CrMn2Pd (space group I-4m2) / r²SCAN / energy of formation: -0.22 eV per atom
orthorhombic MgSn₂Y₃ (space group Cmcm) / r²SCAN / energy of formation: -0.67 eV per atom
orthorhombic B₂O₅Si (space group C222₁), spin-paired calculation / r2SCAN+rVV10 / energy of formation: -2.71 eV per atom
ZnIn2SiN4 (space group P21/c) / r²SCAN / energy of formation: -0.46 eV per atom
monoclinic Mo₂Se₅Sn (space group P2₁/c) / r2SCAN+rVV10 / energy of formation: -0.67 eV per atom
orthorhombic FeIrV₂ (space group Pmmm) / r²SCAN / energy of formation: -0.41 eV per atom
Mg2P2O6·10H2O (space group Cm) / r2SCAN+rVV10 / energy of formation: -1.45 eV per atom
monoclinic Fe₄MnO₂₄Sc₃Y₈ (space group Cc) / HSE06 / energy of formation: -3.11 eV per atom
monoclinic In₂MgN₄Si (space group P2₁) / r²SCAN / energy of formation: -0.66 eV per atom
monoclinic AlN₅Sr₃W (space group P2₁) / r²SCAN / energy of formation: -1.21 eV per atom
tetragonal BeCs₂O₂ (space group I4/mmm) / r²SCAN / energy of formation: -1.86 eV per atom
monoclinic BiC₃Pd₅ (space group C2) / r²SCAN / energy of formation: -0.10 eV per atom
Co3ZrO5 (space group Pc) / r2SCAN+U+rVV10 / energy of formation: -2.05 eV per atom
hexagonal PtZn₂ (space group P6₃/mmc), spin-paired calculation / r²SCAN / energy of formation: -0.42 eV per atom
InGa(BO3)2 (space group R-3) / r²SCAN / energy of formation: -2.32 eV per atom
tetragonal Co₂PtS₃ (space group I4/mmm) / r2SCAN+rVV10 / energy of formation: -0.29 eV per atom
Co4Pd6Pt4Be (space group I4/mmm) / PBEsol / energy of formation: -0.13 eV per atom
AgZnBSe3 (space group P63/m) / r2SCAN+rVV10 / energy of formation: -0.17 eV per atom
orthorhombic NbO₅Ti₂ (space group Pmn2₁), spin-paired calculation / r2SCAN+U / energy of formation: -3.00 eV per atom
orthorhombic LaMoN₃ (space group Pna2₁) / r²SCAN / energy of formation: -1.09 eV per atom
tetragonal B₄BeNb₂V₆ (space group I4/mcm) / r²SCAN / energy of formation: -0.57 eV per atom
orthorhombic Ba₂Sc₂Te₅ (space group Cmc2₁) / r²SCAN / energy of formation: -1.69 eV per atom
Co2Ni4Si3 (space group Amm2) / r²SCAN / energy of formation: -0.42 eV per atom
monoclinic AgBi₂RbSn (space group C2/m) / r²SCAN / energy of formation: -0.16 eV per atom
SrAgNbO4 (space group P3) / r²SCAN / energy of formation: -2.47 eV per atom
tetragonal C₄LuMn₄ (space group I4/m) / r²SCAN / energy of formation: -0.11 eV per atom
GeV2O7 (space group P21/c) / r2SCAN+rVV10 / energy of formation: -2.24 eV per atom
cubic langbeinite Mn₂O₁₂S₃Tl₂ / r2SCAN+U+rVV10 / energy of formation: -1.71 eV per atom
orthorhombic Ca₂Fe₂N₅Ta (space group Pbam) / r²SCAN / energy of formation: -0.84 eV per atom
ScRuMoO6 (space group P-421m) / r²SCAN / energy of formation: -2.31 eV per atom
orthorhombic InN₃W (space group Pbca) / r²SCAN / energy of formation: -0.23 eV per atom
monoclinic N₅PrWZn₃ (space group P2₁) / r²SCAN / energy of formation: -0.60 eV per atom